First-principles data

dissociation of adsorbed SiH3Br into adsorbed SiH3 and adsorbed Br on the Si-terminated (021) surface of ZrSi2 (c < a < b setting) by rev-vdW-DF2 -> Si-Br distance in the transition state (breaking bond) 2.50 Å, magnitude of the transition state's imaginary frequency (rigid slab) 66 cm-1, net Bader charge on the adsorbate in the transition state -0.31 e, zero-point correction to the forward barrier -0.03 eV